Simulation summary

* hcp Mg [P63/mmc], (0001) surface: r²SCAN+rVV10 surface energy per unit area 0.69 J m⁻² [lab value: Mg (P63/mmc): mean surface energy 0.79 J/m²]
* Ru₂Ir₃B₃(015) surface [Amm2, No. 38]: DFT-r2SCAN surface energy per unit area 2.35 J m⁻²
* Mo2ReIr2B3 [R3m], (0001) surface: DFT-r2SCAN surface energy per unit area 2.02 J m⁻²
* TaW₂CoB₃(041) surface [Cmcm, No. 63]: DFT-r2SCAN surface energy per unit area 3.65 J m⁻²
* Ho₂InGe₂(201) surface [P4/mbm, No. 127]: DFT-r2SCAN surface energy per unit area 0.94 J m⁻²
* Ti4Re2OsPd [P4/mmm], (211) surface: DFT-r2SCAN surface energy per unit area 2.91 J m⁻²
* NiIr(210) surface [Pnma, No. 62]: DFT-r2SCAN surface energy per unit area 2.44 J m⁻²
* BeWO₄(110) surface [Pm-3n, No. 223]: DFT-r2SCAN surface energy per unit area 0.30 J m⁻²
* V₆Mo₅Ru(120) surface [Immm, No. 71]: DFT-r2SCAN surface energy per unit area 3.20 J m⁻²
* Tm₃AlO₆(11-2) surface [P2₁/c, No. 14]: DFT-r2SCAN surface energy per unit area 1.38 J m⁻²
* ZnGaAlO₄(001) surface [Imma, No. 74]: DFT-r2SCAN surface energy per unit area 1.44 J m⁻²
* TiSi(114) surface [I4₁/amd, No. 141]: DFT-r2SCAN surface energy per unit area 1.81 J m⁻²